Formula	Symmetry	System	Theory	Result
ordered Mg₀.₂₅Zn₀.₇₅InAsSe	R3m, #160	-	DFT-HSE06	crystallographic density D_x 5.090 g/cc; average nearest-neighbor distance 2.527 angstrom; a 8.443 angstrom; unit-cell parameter c 20.53 angstrom; average distance between Zn and its 4 nearest neighbours 2.532 angstrom; average distance between Mg and its 4 nearest neighbours 2.599 angstrom
Sc₂C	P3̄m1, #164	W substitutional on Sc, 1-in-18 replacement	DFT-PBEsol	DOS near E_F (about ±0.4 eV) 0.857 states/eV per atom